CuC2N3 (Cmcm, No. 63), +1% (010) biaxial strain / r2SCAN+D3(BJ) / calculated smallest valence-to-conduction band gap at the same k-point: 2.480 eV
Rh3NiGa2 (P2/m, No. 10), with the lattice vectors of Rh3PtGa2 / DFT (PBEsol) / electronic density of states near the Fermi level (within about 0.2 eV): 0.965 states/eV per atom / spin polarization near E_F: -6.89 % / highest spin moment of any atom: 0.196 Bohr magnetons
FrRbAg2Te2 (P-3m1, No. 164), pressurized to 3 GPa / HSE06 hybrid DFT / wavenumber of the lowest-lying optical phonon at the Brillouin zone centre (negative if imaginary): 44.07 cm-1
Y2CBr2 (R-3m, No. 166), +2.4% [11-20]/[0001] shear strain / HSE06+D3 / average nearest-neighbor distance: 2.672 angstrom / minimum first-shell coordination distance d_min of Br: 2.883 angstrom / largest Br–ligand distance in the first coordination shell: 2.887 angstrom
NaTaF6 (Fm-3m, No. 225) / HSE06 hybrid DFT (remark: doubtful: two programs disagree under PBEsol) / mean distance between the sodium site and the 6 closest atoms: 2.300 angstrom
Ga2Al2N3Sb (Cmm2) / DFT-LDA / electronic density of states near the Fermi level (within about 0.2 eV): 0.310 states/eV per atom
ordered Sn0.5Ge0.5Pb2 (P3m1, No. 156) / PET-OMAD-S (machine-learned potential) / single-crystal elastic constant C44: 10.54 GPa / Poisson's ratio (Voigt–Reuss–Hill average): 0.355 / longitudinal sound velocity v_l (polycrystalline): 2.507 km s⁻¹ / isotropic aggregate V_S: 1.188 km s⁻¹ / Debye temperature from elastic constants: 119.6 K
BaSrCaFeO5 (Imm2) / DFT (PBEsol) / wavenumber of the lowest-lying optical phonon at the Brillouin zone centre (negative if imaginary): 81.64 cm-1
BaMgSbF (P4/nmm, No. 129) / DFT (PBEsol) (remark: doubtful) / c-axis phonon thermal conductivity κ_ph at room temperature: 2.510 W/(m·K)
SrCdSn2O6 (R3, No. 146) / DFT (PBEsol) / ΔE_f: -1.87 eV per atom
Hf4Zr2TiCrN4 (Imm2, No. 44) / r2SCAN meta-GGA / theoretical density: 9.960 g/cm3 / average nearest-neighbor distance: 2.147 angstrom / lattice parameter a: 6.412 angstrom / unit-cell edge length b: 7.509 angstrom / length of lattice vector c: 7.287 angstrom / average distance from Ti to its 3 nearest neighbors: 2.084 angstrom
Hf2Zr2O (P4/mmm, No. 123) / DFT (PBEsol) / wavenumber of the lowest-lying optical phonon at the Brillouin zone centre (negative if imaginary): 116.0 cm-1